Computed values

According to HSE06 hybrid DFT, rhombohedral La₂MgVO₆ in R3̄ has a calculated direct gap E_g^dir of 2.90 eV and a calculated E_g^SOC of 2.79 eV.
At the r2SCAN+rVV10 level, the (201̄) surface plane of monoclinic La₃Pd₄Al₇ in C2/m shows an E_surf of 1.4 J m⁻².
According to r2SCAN meta-GGA, the (101̄2) surface plane of hexagonal Ni₅CuSi₃ in P6₃/mcm (without spin polarization) has a vacuum work function of 4.8 eV.
At the r2SCAN meta-GGA level, the (310) surface of YZr4N4 in I4/m (remark: on (310), O next to Y and Zr, H to N) shows a DFT-r2SCAN energy of side-by-side H₂O dissociation products of -1.39 eV.
At the r2SCAN meta-GGA level, rhombohedral Na₃SmCl₆ in R3 shows a ρ of 2.70 g cm⁻³ and an energy above the lowest-energy combination of other phases of 12 meV/atom.
According to r2SCAN meta-GGA, the (100) surface plane of monoclinic ScZr₄N in C2/c (slab: large) has an E_ads of OH (r2SCAN) of -2.98 eV.
According to r2SCAN meta-GGA, MgZn3S4 in P-43m has an ion-clamped dielectric constant (r²SCAN) of 4.97.
According to r2SCAN meta-GGA, orthorhombic Ce₂Nd₂O₇ in Cmcm has a ρ of 6.74 g cm⁻³ and an energy above the lowest-energy combination of other phases of 60 meV/atom.
According to RPBE, the (010) surface plane of orthorhombic Nb₄GaB in Cmcm (slab: large) has a DFT (RPBE) adsorption energy for O* of -2.056 eV.
At the r2SCAN+rVV10 level, triclinic Sr₃Ga₃N₅ in P1̄ shows a ρ of 5.40 g cm⁻³, an energy above the lowest-energy combination of other phases of -1 meV/atom and a cohesive energy of 4.37 eV atom⁻¹. When it is measured, the density is 5.322 g/cm³ (triclinic, X-ray density).
According to r2SCAN+rVV10, chalcopyrite AgGaS₂ has a ΔH_f of -0.6 eV atom⁻¹. Experiment gives it a formation enthalpy of -302.8 kJ/mol (298 K, EMF).
At the r2SCAN+rVV10 level, rock-salt NbC in Fm3̄m shows a ρ of 7.78 g cm⁻³, a cohesive energy of 7.91 eV atom⁻¹ and a total DOS at the Fermi energy of 0.348 per eV per atom. When it is measured, the density is 7.79 g/cm³ (NaCl type, X-ray density) and the cohesive energy is 8.145 eV per atom (NaCl-type).